Computed values

Q: What does r2SCAN+rVV10 on rev-vdW-DF2 geometries give for an ordered monolayer of the phosphonic acid C12H27O3P (R-PO(OH)2 → RPO3* + H2, R = dodecyl) on adsorbate-free Ag(111) surface (coverage 3.97 molecules nm⁻², 2 per surface cell) (remark: not checked against measurements)?
A: The reaction energy per molecule relative to the uncoated surface and gas-phase molecules (negative = favorable) is -0.97 eV and the work function of the bare surface is 4.55 eV.

Q: What does BEEF-vdW on rev-vdW-DF2 geometries give for an ordered monolayer of the thiol C12H26S (R-SH → RS* + H*, R = dodecyl, H* on a surface anion) on uncoated beta-Ga2O3(010) (coverage 1.46 molecules nm⁻², 1 per surface cell) (remark: not checked against measurements; the uncoated surface has a lower, rebuilt form)?
A: The reaction energy per molecule relative to the uncoated surface and gas-phase molecules (negative = favorable) is -3.23 eV.

Task: estimate the r2SCAN+rVV10 on rev-vdW-DF2 geometries result for an ordered monolayer of the alkyne C8H6 (Ge-H* + R-C≡CH → Ge-CH=CHR*, R = phenyl) on hydrogen-terminated germanium (111) surface with a single hydrogen atom on every outermost germanium atom (coverage 4.81 molecules nm⁻², 2 per surface cell) (remark: not checked against measurements).
Answer: reaction energy per molecule relative to the uncoated surface and gas-phase molecules (negative = favorable) -2.36 eV

Task: estimate the optB88-vdW on rev-vdW-DF2 geometries result for an ordered monolayer of the carboxylic acid C7H6O2 (R-COOH → RCOO* + ½ H2, R = phenyl) on adsorbate-free Au(111) surface (coverage 3.43 molecules nm⁻², 1 per surface cell) (remark: not checked against measurements; without the herringbone reconstruction).
Answer: reaction energy per molecule relative to the uncoated surface and gas-phase molecules (negative = favorable) -0.05 eV

Task: estimate the optB88-vdW on rev-vdW-DF2 geometries result for an ordered monolayer of the phosphonic acid C10H6F17O3P (R-PO(OH)2 → RPO3H* + ½ H2, R = 1H,1H,2H,2H-perfluorodecyl) on adsorbate-free Ir(111) surface (coverage 2.24 molecules nm⁻², 1 per surface cell) (remark: not checked against measurements; a thicker slab probably binds a little more strongly).
Answer: reaction energy per molecule relative to the uncoated surface and gas-phase molecules (negative = favorable) -2.07 eV

Task: estimate the rev-vdW-DF2 result for an ordered monolayer of the carboxylic acid C19H38O2 (R-COOH → RCOO* + ½ H2, R = octadecyl) on adsorbate-free RuAl(110) (coverage 3.99 molecules nm⁻², 1 per surface cell) (remark: not checked against measurements; r2SCAN+rVV10's magnetism here may be an artefact).
Answer: reaction energy per molecule relative to the uncoated surface and gas-phase molecules (negative = favorable) -2.82 eV, areal reaction energy ΔE/A (uncoated surface and gas as reference, ΔE < 0 favorable) -11.3 eV/nm² and work function of the bare surface 4.95 eV

Q: What does optB88-vdW on rev-vdW-DF2 geometries give for an ordered monolayer of the amine C10H6F17N (R-NH2 → RNH2*, R = 1H,1H,2H,2H-perfluorodecyl) on bare Al(111) (2.9 molecules per nm², 1 per cell) (remark: not checked against measurements; a thicker slab binds a little more weakly)?
A: The reaction energy per molecule relative to the uncoated surface and gas-phase molecules (negative = favorable) is -1.87 eV.

Q: What does rev-vdW-DF2 give for an ordered monolayer of the alcohol C4H10O (R-OH → RO* + H*, R = butyl, H* on a surface anion) on uncoated rutile-phase TiO2(110) (coverage 3.49 molecules nm⁻², 2 per surface cell) (remark: not checked against measurements; sensitive to the slab's thickness; protons moved, so the layer isn't quite the equation's product)?
A: The reaction energy per molecule relative to the uncoated surface and gas-phase molecules (negative = favorable) is -1.51 eV and the areal reaction energy ΔE/A (uncoated surface and gas as reference, ΔE < 0 favorable) is -5.3 eV/nm².

Q: What does r2SCAN+rVV10 on rev-vdW-DF2 geometries give for an ordered monolayer of the aminosilane C16H21NSi (O-H* + R-SiMe2(NMe2) → O-SiMe2R* + HNMe2, R = biphenyl-4-yl) on 4H-SiC(0001):OH, with a 1:1 ratio of OH to top-layer Si atoms (coverage 2.04 molecules nm⁻², 1 per surface cell) (remark: not checked against measurements; on the hexagonally stacked one of this polytype's two terraces; the reference surface relaxed to a lower form)?
A: The reaction energy per molecule relative to the uncoated surface and gas-phase molecules (negative = favorable) is -0.80 eV.

Q: What does rev-vdW-DF2 give for an ordered monolayer of the carboxylic acid C7H5F9O2 (R-COOH → RCOO* + ½ H2, R = 1H,1H,2H,2H-perfluorohexyl) on adsorbate-free Pt(111) surface (coverage 3 molecules nm⁻², 1 per surface cell) (remark: not checked against measurements)?
A: The reaction energy per molecule relative to the uncoated surface and gas-phase molecules (negative = favorable) is -0.67 eV, the areal reaction energy ΔE/A (uncoated surface and gas as reference, ΔE < 0 favorable) is -2.0 eV/nm² and the work function of the bare surface is 5.98 eV.

Q: What does optB88-vdW on rev-vdW-DF2 geometries give for an ordered monolayer of the amine C10H6F17N (R-NH2 → RNH2*, R = 1H,1H,2H,2H-perfluorodecyl) on adsorbate-free Co(0001) surface (coverage 2.72 molecules nm⁻², 1 per surface cell) (remark: not checked against measurements)?
A: The reaction energy per molecule relative to the uncoated surface and gas-phase molecules (negative = favorable) is -2.07 eV.

Task: estimate the rev-vdW-DF2 result for an ordered monolayer of the carboxylic acid C12H24O2 (R-COOH → RCOO* + ½ H2, R = undecyl) on adsorbate-free Ni(111) surface (coverage 5.5 molecules nm⁻², 2 per surface cell) (remark: not checked against measurements).
Answer: reaction energy per molecule relative to the uncoated surface and gas-phase molecules (negative = favorable) -1.66 eV, areal reaction energy ΔE/A (uncoated surface and gas as reference, ΔE < 0 favorable) -9.1 eV/nm² and work function of the bare surface 5.37 eV

Task: estimate the r2SCAN+rVV10 on rev-vdW-DF2 geometries result for an ordered monolayer of the thiol C10H5F17S (R-SH → RS* + ½ H2, R = 1H,1H,2H,2H-perfluorodecyl) on adsorbate-free Pd(111) surface (coverage 2.54 molecules nm⁻², 1 per surface cell) (remark: not checked against measurements; r2SCAN+rVV10's magnetism here may be an artefact).
Answer: reaction energy per molecule relative to the uncoated surface and gas-phase molecules (negative = favorable) -2.71 eV and work function of the bare surface 5.34 eV

Q: What does optB88-vdW on rev-vdW-DF2 geometries give for an ordered monolayer of the carboxylic acid C12H25NO2 (R-COOH → RCOO* + ½ H2, R = 11-aminoundecyl) on adsorbate-free TiN(100) (coverage 4.48 molecules nm⁻², 2 per surface cell) (remark: not checked against measurements)?
A: The reaction energy per molecule relative to the uncoated surface and gas-phase molecules (negative = favorable) is -3.82 eV.

Q: What does BEEF-vdW on rev-vdW-DF2 geometries give for an ordered monolayer of the phosphonic acid C4H11O3P (R-PO(OH)2 → RPO3H* + H*, R = butyl, H* on a surface anion) on uncoated rutile-phase SnO2(110) (coverage 3.11 molecules nm⁻², 2 per surface cell) (remark: not checked against measurements; sensitive to the slab's thickness; a proton has passed between the heads, so the equation gives their average form)?
A: The reaction energy per molecule relative to the uncoated surface and gas-phase molecules (negative = favorable) is -2.96 eV.

Q: What does BEEF-vdW on rev-vdW-DF2 geometries give for an ordered monolayer of the sulfonic acid C4H10O3S (R-SO3H → RSO3* + ½ H2, R = butyl) on bare NiAl(110) (4.33 molecules per nm², 1 per cell) (remark: not checked against measurements)?
A: The reaction energy per molecule relative to the uncoated surface and gas-phase molecules (negative = favorable) is -1.87 eV and the work function of the bare surface is 4.93 eV.